Task: estimate the rev-vdW-DF2 result for Ba2IrZnN in P4/mmm ([110] axis strained uniaxially by -1%).
Answer: mean atomic volume 25.7 Å³ per atom

Q: What does N12 give for ordered In0.2Ga0.8P0.8Sb0.2 in Cm?
A: The electron effective mass is 0.09 m₀.

Q: What does r2SCAN give for Mn2P in I4/mcm (applied [001]–[110] shear of +2.4%)?
A: The lowest zone-center optical phonon frequency (negative if imaginary) is 171.2 1/cm.

Task: estimate the MACE-MPA-0 (machine-learned potential) result for SnPb2CGe2 in I-4m2 (+1.8% shear strain between [001] and [110]).
Answer: lowest zone-center optical phonon frequency (negative if imaginary) 47.79 1/cm

Task: estimate the HSE06 result for TiTaW2 in F-43m.
Answer: theoretical VBM–CBM gap 0.00 eV

Q: What does HSE06+D3(BJ) give for Hf2H4Se3S in Cm (remark: doubtful: the cell and its end members may not have kept one structure)?
A: The energy of mixing ΔE_mix (reference states: HfH2Se2 and HfH2S2, both in space group C2/m) is 0.400 meV/atom.

Q: What does r2SCAN+SOC give for Cu2Al3 in P-3m1?
A: The density of states within about 0.2 eV of the Fermi energy is 0.208 states/eV per atom.

Q: What does HSE03+SOC give for ZrGa2Al in I-4m2?
A: The mean atomic volume is 17.4 Å³ per atom.

Q: What does PET-OMat-S (machine-learned potential) give for ordered Zr0.5Ti2.5WZn2 in I4/mmm (remark: without LO-TO splitting)?
A: The highest optical phonon frequency at Γ is 270 1/cm.

Q: What does r2SCAN give for ordered Mo0.625W0.375 in P4/mmm (at the lattice parameters of Ta5W3)?
A: The phonon-limited basal-plane resistivity at 300 K is 8.514 uOhm cm, the c-axis electron-phonon resistivity at 300 K is 9.561 uOhm cm, the λ_ep is 0.380 and the electron mean free path at 300 K is 11.55 nm.

Task: estimate the HSE06 result for Al6P2AsSb3 in P3m1 (+1.5% equibiaxial strain in (11-20)).
Answer: theoretical minimum direct energy gap 0.809 eV, strain energy per atom 5.176 meV/atom and half-trace of the in-plane stress tensor (compression negative) 2.089 GPa

Q: What does r2SCAN give for TiRh3 in P63/mmc?
A: The unit-cell edge length a is 5.462 angstrom, the c lattice constant is 4.331 angstrom, the mass density is 10.58 g/cm³ and the mean distance to the closest neighbouring atom is 2.678 angstrom.
In the lab, TiRh3 (Pm-3m) shows a density of 10.51 g/cm³.

Q: What does r2SCAN+rVV10 give for Mg5STe4 in R3m?
A: The formation energy from the elements is -1.12 eV per atom.

Q: What does LDA give for Ta2Al3Pb in Fmmm?
A: The density of states within about 0.2 eV of the Fermi energy is 0.381 states/eV per atom.

Q: What does PBEsol give for ScPd2Cu in I4/mmm?
A: The lowest zone-center optical phonon frequency (negative if imaginary) is 126.3 1/cm, the phonon-limited basal-plane resistivity at 300 K is 9.427 uOhm cm, the c-axis electron-phonon resistivity at 300 K is 4.979 uOhm cm, the λ_ep is 0.149 and the electron mean free path at 300 K is 19.42 nm.

Task: estimate the HSE06 result for YAg2GaSi in Cmcm.
Answer: mean atomic volume 19.1 Å³ per atom